AgAu$_{4}$Ga (Cmmm, no. 65) / MACE-MPA-0 (machine-learned potential) / volume: 17.8 Å³/atom
FeMg$_{5}$Y$_{3}$ (P$\bar{6}$2m, no. 189) / HSE06 (remark: not the ground state) / calculated band gap: 0.00 eV
BiCl$_{3}$ (Pmmn, no. 59) / LDA / calculated smallest direct gap: 3.015 eV
Zn2N (P42/mnm) / PBEsol / reflectance at 589 nm: 24.44 % / refractive index at 193 nm: 1.779
Ba$_{3}$Ge$_{3}$Pb$_{2}$SbSr$_{3}$ (C2, no. 5) / SevenNet-l3i5 (machine-learned potential) / volume: 35.8 Å³/atom
AlO$_{6}$Pb$_{2}$Ta (P4/mmm, no. 123), P4/mmm ordered phase, 67% dissimilar pairs / DD-r²SCANH / calculated band gap: 3.37 eV
CdPbSe$_{2}$ (P3m1, no. 156) / LDA (remark: doubtful) / hole mass (harmonic mean over directions): 0.567 m_e
Al$_{4}$As$_{3}$In$_{2}$N$_{3}$ (Cm, no. 8) / optPBE-vdW (remark: doubtful: it includes the strain energy of another functional's geometry) / formation energy: -0.49 eV/atom
Cs2OsCl2Br4 (I4/mmm) / r²SCAN / largest spin moment on one atom: 1.581 μB
CuS$_{2}$Tl (P$\bar{4}$m2, no. 115) / PBEsol+D3(BJ) / calculated band gap: 0.00 eV
Al$_{6}$CuNiPt$_{2}$ (P3m1, no. 156) / r²SCAN / formation energy: -0.76 eV/atom
Y3Ga7 (Cmmm) / PET-MAD-S 1.6 (machine-learned potential) / volume: 20.4 Å³/atom